Relaxed structures from a DFT study of a free-standing (111) film of 4 cation layers cut from polar orthorhombic (Pca21) ZrO2; polar axis c, with 4 H2O taken up on each face and 1 × (H⁺ taken off on the positive face and H⁺ added on the negative face) per 46 Å² cell

They can include metastable forms, forms that only their symmetry keeps from distorting, and reference structures, such as a clean host or a free molecule. Many lattices were held, and may come from another functional. Learned potentials proposed many of the starting structures, and made any amorphous part.

A film (16 H, 40 O and 16 Zr atoms), relaxed in r2SCAN+rVV10:
72
Lattice="7.1749 0 0 3.5716 6.3778 0 0 0 30.1" pbc="T T F"
H 4.939 1.76 7.001
H 9.851 5.174 7.038
H 2.567 3.636 7.34
O 3.261 4.435 7.261
H 7.876 2.955 7.427
O 5.741 1.876 7.523
H 5.81 5.028 7.505
H 5.859 2.899 7.615
H 0.535 0.53 7.83
O 1.57 2.697 7.755
O 6.26 4.317 7.973
O 0.923 0.146 8.627
O 8.761 5.775 8.839
O 3.717 2.625 9.196
Zr 3.463 4.753 9.509
Zr 5.284 1.299 9.737
Zr 1.867 1.795 9.678
Zr 7.213 4.634 9.82
O 6.954 2.526 9.872
O 3.349 0.301 10.347
O 9.081 3.783 10.54
O 5.132 4.63 10.648
O 10.055 6.373 10.93
O 4.684 2.037 11.71
O 1.607 1.48 11.76
O 7.248 4.654 12.058
Zr 3.465 0.464 12.501
Zr 5.372 3.731 12.602
Zr 8.84 3.392 12.726
Zr 7.189 0.269 12.79
O 3.37 4.497 12.864
O 6.975 2.311 13.356
O 5.451 5.819 13.471
O 5.167 0.144 13.587
O 2.879 2.033 13.874
O 5.195 3.489 14.73
O 8.214 4.063 14.675
O 7.247 0.301 15.056
Zr 7.043 2.479 15.502
Zr 8.953 5.748 15.545
Zr 3.579 2.274 15.749
Zr 5.234 5.419 15.678
O 3.371 0.132 15.774
O 3.342 4.324 16.25
O 5.426 1.436 16.416
O 1.597 2.142 16.562
O 6.415 4.071 16.889
O 8.754 5.484 17.66
O 4.544 6.097 17.656
O 3.727 2.396 18.064
Zr 3.367 4.48 18.367
Zr 5.193 0.989 18.592
Zr 1.777 1.416 18.589
O 6.838 2.166 18.743
Zr 7.143 4.331 18.757
O 3.298 0.045 19.126
O 8.944 3.468 19.216
O 5.092 4.292 19.733
O 9.869 5.926 19.869
H 5.11 5.092 20.278
H 6.988 0.044 20.361
H 4.926 2.814 20.629
O 1.245 1.02 20.665
O 4.969 1.834 20.706
H 7.85 1.742 20.962
H 8.524 4.698 21.007
O 7.576 4.516 21.131
H 4.278 1.479 21.313
H 2.322 0.743 21.609
H 7.228 5.331 21.564
O 3.162 0.504 22.177
H 2.936 0.648 23.099

A film (16 H, 40 O and 16 Zr atoms), relaxed in r2SCAN+rVV10:
72
Lattice="7.1749 0 0 3.5716 6.3778 0 0 0 30.2" pbc="T T F"
H 2.951 5.138 7.02
H 4.894 1.78 7.143
H 2.306 3.355 7.519
O 3.405 4.408 7.457
O 5.716 1.839 7.644
H 7.881 3.216 7.557
H 5.852 4.902 7.551
H 5.903 2.847 7.724
O 8.7 2.73 7.769
H 0.628 0.48 7.899
O 6.392 4.26 8.024
O 0.99 0.156 8.734
O 8.746 5.769 8.971
O 3.668 2.562 9.305
Zr 3.447 4.74 9.554
Zr 5.273 1.284 9.846
Zr 1.852 1.76 9.846
Zr 7.203 4.624 9.941
O 6.968 2.5 9.962
O 3.343 0.275 10.502
O 9.069 3.775 10.636
O 5.139 4.569 10.711
O 6.527 0 11.02
O 4.694 2.015 11.828
O 1.615 1.482 11.888
O 7.24 4.638 12.181
Zr 3.47 0.453 12.637
Zr 5.363 3.723 12.696
Zr 8.84 3.396 12.837
Zr 7.177 0.258 12.893
O 3.373 4.487 12.955
O 6.972 2.302 13.464
O 5.439 5.813 13.576
O 5.176 0.123 13.702
O 2.881 2.03 13.987
O 5.193 3.489 14.837
O 8.233 4.052 14.789
O 7.245 0.288 15.177
Zr 7.038 2.473 15.594
Zr 8.955 5.74 15.682
Zr 5.231 5.41 15.792
O 3.37 0.123 15.875
Zr 3.585 2.271 15.859
O 3.345 4.313 16.375
O 5.427 1.444 16.527
O 1.586 2.116 16.672
O 6.448 4.06 16.985
O 8.774 5.501 17.792
O 4.535 6.079 17.793
O 3.685 2.369 18.136
Zr 3.379 4.457 18.502
Zr 5.184 1.016 18.733
Zr 1.77 1.422 18.662
O 6.882 2.117 18.896
Zr 7.134 4.342 18.862
O 3.29 0.043 19.19
O 8.941 3.466 19.391
O 5.122 4.199 19.71
O 9.952 5.939 20.052
H 4.98 3.367 20.237
H 0.544 0.211 20.693
O 4.803 1.811 20.742
H 9.361 5.537 20.706
O 1.305 0.847 20.88
H 3.951 1.538 21.097
O 7.372 4.814 21.248
H 6.635 5.441 21.293
H 8.005 1.553 21.369
H 5.896 2.12 21.722
H 7.114 4.015 21.767
O 6.715 2.437 22.267
H 6.562 2.187 23.18
